{"compound": "K2Cd(N3)4", "space_group": "I-4", "method": "r²SCAN", "mass per unit volume [g/cm³]": 2.30, "formation energy ΔEcp relative to the most competing phases [meV per atom]": 259, "cohesive energy Ec [eV atom⁻¹]": 3.87}
{"compound": "K2Te", "space_group": "Fm-3m", "method": "HSE", "total magnetic moment per atom [Bohr magnetons per atom]": 0.00}
{"compound": "CaMgRhH₅", "space_group": "P4₂mc", "method": "HSE", "calculated band gap [eV]": 1.43}
{"compound": "orthorhombic lanthanum tantalate", "method": "DD-r2SCANH with spin-orbit coupling", "calculated band gap [eV]": 5.75}
{"compound": "TiMoB₈", "space_group": "Pmmm", "method": "r²SCAN", "total magnetic moment per atom [Bohr magnetons per atom]": 0.00}
{"compound": "Ca₃Mg₃Sb₄", "space_group": "R3m", "method": "r²SCAN", "atomic volume [A^3/atom]": 29.6}
{"compound": "Hf2TcOs", "space_group": "Fm-3m", "method": "r²SCAN", "E_f [eV atom⁻¹]": -0.69}
{"compound": "K2CuIO6", "space_group": "P-3m1", "method": "r²SCAN", "mass per unit volume [g/cm³]": 3.91, "cohesive energy Ec [eV atom⁻¹]": 3.30}
{"compound": "(HClO)(Cl₂O)", "space_group": "P2₁", "method": "r2SCAN+D4", "total magnetic moment per atom [Bohr magnetons per atom]": 0.00}
{"compound": "CsCuWSe4", "space_group": "I-4", "method": "HSE", "calculated minimum direct band gap [eV]": 2.39}
{"compound": "actinium sulfide", "space_group": "Pnma", "method": "r2SCAN+rVV10", "mass per unit volume [g/cm³]": 6.63, "formation energy ΔEcp relative to the most competing phases [meV per atom]": -91, "cohesive energy Ec [eV atom⁻¹]": 5.94, "measured": "Ac2S3 (bcc, I-43d): density = 6.75 g/cm³"}
{"compound": "Li₄La₃Ge₄", "space_group": "Immm", "method": "r²SCAN", "total magnetic moment per atom [Bohr magnetons per atom]": 0.00}
{"compound": "K2ThIrO6", "space_group": "Fm-3m", "method": "r²SCAN", "E_f [eV atom⁻¹]": -2.13}
{"compound": "K₂CoPdF₆", "space_group": "P4/mbm", "method": "r2SCAN+U", "maximum magnetic moment on an individual atom [μB]": 2.60, "μ_0M_s [T]": 0.00, "energy gain of the FM state over the most stable alternative spin configuration [meV per magnetic atom]": -148}
{"compound": "Ag2SnTe2", "space_group": "R-3m", "method": "HSE", "calculated band gap [eV]": 0.65}
{"compound": "Li₃Mn₂NbO₆", "space_group": "C2/m", "method": "r2SCAN+U", "maximum magnetic moment on an individual atom [μB]": 4.21, "μ_0M_s [T]": 0.00, "energy gain of the FM state over the most stable alternative spin configuration [meV per magnetic atom]": -30}